crystal, symmetry, system, observed, method, remark, result
C2N2Nb3Ta, I4/mmm, -, -, DFT (r2SCAN), -, density 9.696 g/cm^3; average nearest-neighbour interatomic distance 2.212 Å; lattice constant a 4.439 Å; unit cell dimension c 8.895 Å; mean interatomic distance between niobium and its 6 nearest neighbouring atoms 2.224 Å; mean interatomic distance between tantalum and its 6 nearest neighbouring atoms 2.213 Å
CSi, I-4m2, "Al replacing Si, doped at 1 in 16, biaxially strained by +0.5% in the (001) plane", "undoped CSi (4H, P63mc): band gap = 3.26 eV (indirect)", DFT-PBE, -, calculated largest eigenvalue gap in the neighborhood of the Fermi level 1.349 eV; calculated electronic gap between occupied and empty levels 0.000 eV
ordered Hf0.5Ti0.5Si2, Pm, -, -, DFT-PBEsol, -, lattice constant a 3.583 Å; length of lattice vector b 3.594 Å; unit cell dimension c 7.181 Å; density 6.279 g/cm^3; average nearest-neighbour interatomic distance 2.519 Å; mean interatomic distance between hafnium and its 10 nearest neighbouring atoms 2.756 Å
NaCl-type GdN, -, "(0 0 1) facet, t_film = 9.8 Å", -, DFT-PBEsol, -, average nearest-neighbour interatomic distance 2.338 Å; slab thickness d between the centres of the outermost atoms 7.278 Å; minimum distance between any two atoms 2.326 Å
chalcopyrite As2MgSn, I-42d, "(1 1 0) facet, t_film = 6.5 Å", -, PBE+D3, doubtful: it includes the strain energy of another functional's geometry, surface energy per unit area 0.8 J m⁻²
Li2Na3O6Re, C2, -, -, PBE0, doubtful: it includes the strain energy of another functional's geometry, energy relative to the composition-weighted average of Na5ReO6 and Li5ReO6 in their C2/m forms 25.00 meV per atom
ordered In0.5Ga0.5Se, P3m1, "isolated sheet, 2 monolayers", -, PBE0@PBE, -, calculated minimum vertical band gap 2.413 eV
As3B12Bi2P6Sb, Pm, -, -, DFT (r2SCAN), doubtful, reciprocal of the direction-averaged inverse hole effective mass 0.259 m_e
GeBi2Te4, -, "Br substituting for Te (3-fold site) in a sheet, 1 in 16", -, DFT-PBE, doubtful, E_vac − E_F 4.1 eV
AsHg2I, R3m, "isolated sheet, 3 monolayers", -, r2SCAN+D4, -, cleaving energy 0.3 J m⁻²
SnSi5Ge6, Pm, "neutral Si-on-Ge antisite (site 6 of 6), 24-atom cell, from the pure elements", -, revPBE, doubtful: it includes the strain energy of another functional's geometry, formation enthalpy -0.1 eV
L12 AuCu3, -, "(1 1 1) facet, t_film = 8.6 Å", -, PET-OMAD-S (machine-learned potential), -, surface energy per unit area 1.4 J m⁻²
ordered Ga0.2Al0.8As, I-4, "(1 0 0) facet, t_film = 4.5 Å", -, PBE+D3, doubtful: it includes the strain energy of another functional's geometry, surface energy per unit area 1.3 J m⁻²
M'-YTaO4, P2/c, "(010) surface, 16.3 Å film", -, SevenNet-0+D3(BJ) (machine-learned potential), -, surface energy per unit area 1.0 J m⁻²
FN2RbW, P4/mmm, -, -, DFT (LDA), -, bulk modulus B 186 GPa
ordered W0.5Mo0.5Se2, Cc, "isolated sheet, layer count 1", -, PBE+D3(BJ), -, ionisation energy 5.2 eV